Calculated properties

Crystal & Symmetry & Method & Remark & Result \\
\hline
Fr1 I2 K2 O1 Rb1 & I4mm & PET-MAD-S 1.6 (machine-learned potential) & - & VRH shear modulus G 6.44 GPa; polycrystalline Young's modulus (Hill) 16.21 GPa; elastic stiffness constant C11 22.63 GPa; elastic stiffness constant C12 10.87 GPa; elastic stiffness constant C13 4.98 GPa; elastic stiffness constant C33 16.79 GPa \\
strontium lead sulfide (SrPb3S4) & Cmmm & PET-OMat-S (machine-learned potential) & - & VRH shear modulus G 27.54 GPa; polycrystalline Young's modulus (Hill) 69.78 GPa; Hill-averaged Poisson ratio 0.267; longitudinal wave speed c_L in a polycrystal 3.691 km/s; polycrystalline transverse sound velocity 2.082 km/s; Θ_D (elastic) 228.8 K \\
rubidium silver aluminum iodide (Rb2AgAlI6) & Fm-3m & PBEsol+D3(BJ) & - & VRH shear modulus G 12.29 GPa; polycrystalline Young's modulus (Hill) 32.11 GPa; elastic stiffness constant C11 50.45 GPa; elastic stiffness constant C12 16.13 GPa; elastic stiffness constant C44 9.81 GPa; Hill-averaged Poisson ratio 0.306 \\
intermetallic MgAg2Al2 & C2/m & PET-MAD-S 1.6 (machine-learned potential) & - & VRH shear modulus G 35.85 GPa; polycrystalline Young's modulus (Hill) 93.55 GPa; Hill-averaged Poisson ratio 0.305; longitudinal wave speed c_L in a polycrystal 4.775 km/s; polycrystalline transverse sound velocity 2.531 km/s; Θ_D (elastic) 324.7 K \\
titanium zinc silicide (Ti2ZnSi) & P4/mmm & SevenNet-0 (machine-learned potential) & - & VRH shear modulus G 55.12 GPa; polycrystalline Young's modulus (Hill) 144.5 GPa; elastic stiffness constant C11 190.0 GPa; elastic stiffness constant C12 95.05 GPa; elastic stiffness constant C13 83.36 GPa; elastic stiffness constant C33 243.4 GPa \\
manganese phosphide (Mn2P) & P4/nmm & PET-OMat-S (machine-learned potential) & not the ground state & VRH shear modulus G 56.95 GPa; polycrystalline Young's modulus (Hill) 136.7 GPa; elastic stiffness constant C11 128.8 GPa; elastic stiffness constant C12 80.83 GPa; elastic stiffness constant C13 23.12 GPa; elastic stiffness constant C33 173.2 GPa \\
NaLi2LaP2 & P-3m1 & PET-OMat-S (machine-learned potential) & - & VRH shear modulus G 41.07 GPa; polycrystalline Young's modulus (Hill) 96.53 GPa; elastic stiffness constant C11 116.4 GPa; elastic stiffness constant C12 26.06 GPa; elastic stiffness constant C13 24.21 GPa; elastic stiffness constant C33 74.11 GPa \\
Ba2 F2 Se1 & I4/mmm & DFT-LDA & - & VRH shear modulus G 24.07 GPa; polycrystalline Young's modulus (Hill) 62.88 GPa; elastic stiffness constant C11 103.8 GPa; elastic stiffness constant C12 24.53 GPa; elastic stiffness constant C13 34.92 GPa \\
WRu2Co & P4/mmm & PET-OMat-S (machine-learned potential) & - & VRH shear modulus G 150.4 GPa; polycrystalline Young's modulus (Hill) 382.1 GPa; elastic stiffness constant C11 412.4 GPa; elastic stiffness constant C12 184.6 GPa; elastic stiffness constant C13 225.9 GPa; elastic stiffness constant C33 401.4 GPa \\
Cu2 Se3 Sn1 Te1 Zn1 & Cm & PET-MAD-S 1.6 (machine-learned potential) & - & VRH shear modulus G 23.84 GPa; polycrystalline Young's modulus (Hill) 62.81 GPa; Hill-averaged Poisson ratio 0.317; longitudinal wave speed c_L in a polycrystal 3.943 km/s; polycrystalline transverse sound velocity 2.041 km/s; Θ_D (elastic) 234.2 K \\
intermetallic Ni3PdIn4 & Im-3m & PET-OMAD-S (machine-learned potential) & - & VRH shear modulus G 36.92 GPa; polycrystalline Young's modulus (Hill) 101.0 GPa; maximum zone-centre vibrational frequency of the computational cell 209.2 cm⁻¹; alloy formation enthalpy from the Pm-3m parent compounds PdIn and NiIn 20.61 meV/atom; Hill-averaged Poisson ratio 0.367; longitudinal wave speed c_L in a polycrystal 4.223 km/s \\
intermetallic Mg3PtPd2 & P4/mmm & MACE-MPA-0 (machine-learned potential) & doubtful: it relaxed to a cell whose proportions differ from the given one's by over 8% & VRH shear modulus G 29.78 GPa; polycrystalline Young's modulus (Hill) 80.94 GPa; elastic stiffness constant C11 106.7 GPa; elastic stiffness constant C12 90.28 GPa; elastic stiffness constant C13 89.04 GPa; elastic stiffness constant C33 109.6 GPa \\
strontium copper indium sulfide (SrCuInS3) & Cmcm & MACE-MPA-0 (machine-learned potential) & - & VRH shear modulus G 13.19 GPa; polycrystalline Young's modulus (Hill) 36.41 GPa; Hill-averaged Poisson ratio 0.380; longitudinal wave speed c_L in a polycrystal 3.799 km/s; polycrystalline transverse sound velocity 1.672 km/s; Θ_D (elastic) 202.9 K \\
V3Pd2 & I4/mmm & PET-OMat-S (machine-learned potential) & - & VRH shear modulus G 48.91 GPa; polycrystalline Young's modulus (Hill) 134.0 GPa; elastic stiffness constant C11 221.3 GPa; elastic stiffness constant C12 144.9 GPa; elastic stiffness constant C13 151.6 GPa; elastic stiffness constant C33 204.8 GPa \\
Ba5 O1 Sb2 Se1 & P4/mmm & MACE-MPA-0 (machine-learned potential) & - & VRH shear modulus G 18.69 GPa; polycrystalline Young's modulus (Hill) 47.00 GPa; elastic stiffness constant C11 61.54 GPa; elastic stiffness constant C12 16.83 GPa; elastic stiffness constant C13 17.48 GPa; elastic stiffness constant C33 63.93 GPa \\
Li1 Sb3 Si2 & Imm2 & HISS & - & VRH shear modulus G 23.68 GPa; polycrystalline Young's modulus (Hill) 60.55 GPa; Hill-averaged Poisson ratio 0.279; longitudinal wave speed c_L in a polycrystal 4.215 km/s; polycrystalline transverse sound velocity 2.334 km/s; Θ_D (elastic) 257.2 K \\